Computed values

We ran B3LYP on a neutral Li vacancy (VLi) in Ag2BrCl2Li (space group #156) (24 atoms/cell) (remark: doubtful) and found that its net magnetic moment of the simulation cell (spin only) is 1 μ_B.

When Au replacing Cd (AuCd) (site 3 of 4) in ordered CdS0.25Se0.75 (space group #160) (dopant: Au, 6.25%) is calculated with PBE (remark: doubtful: the moment doesn't fit the electron count, so bands are partly filled on this k-mesh), the net magnetic moment of the simulation cell (spin only) is 0.538 μ_B and the largest local spin magnetic moment μ_spin is 0.116 μ_B.

We ran PBE+D3(BJ) on Bi replacing Te (BiTe) (next to 3 W) in MoSe2Te2W (space group #156) (site fraction 1/8) (remark: doubtful) and found that its net magnetic moment of the simulation cell (spin only) is 0.252 μ_B and its largest local spin magnetic moment μ_spin is 0.023 μ_B.

When N replacing O (NO) (next to 1 Hf and 1 Ti) in GeHfO8Ti2 (space group #143) (dopant: N, 4.17%) is calculated with PBEsol, the net magnetic moment of the simulation cell (spin only) is 1 μ_B and the largest local spin magnetic moment μ_spin is 0.548 μ_B.

We ran PBEsol on Ta substituting for Sn in SnGeSi2O8 (space group Immm) (1 in 4) and found that its net magnetic moment of the simulation cell (spin only) is 0.924 μ_B and its largest local spin magnetic moment μ_spin is 0.580 μ_B.

When As replacing Se (AsSe) (site 2 of 4) in Al2Se3 (space group #146) (site fraction 1/24) is calculated with RPBE, the net magnetic moment of the simulation cell (spin only) is 1 μ_B and the largest local spin magnetic moment μ_spin is 0.053 μ_B.

We ran PBE on a neutral Al vacancy (VAl) (site 4 of 5) in Al5GaIn2N8 (space group #156) (48 atoms/cell) (remark: doubtful: the moment doesn't fit the electron count, so bands are partly filled on this k-mesh) and found that its net magnetic moment of the simulation cell (spin only) is 2.679 μ_B and its largest local spin magnetic moment μ_spin is 0.396 μ_B.

We ran PBE on I replacing S (IS) (site 5 of 6) in Hf3S6Se2Zr (space group #8) (site fraction 1/12) (remark: doubtful) and found that its net magnetic moment of the simulation cell (spin only) is 0.000 μ_B and its largest local spin magnetic moment μ_spin is 0.000 μ_B.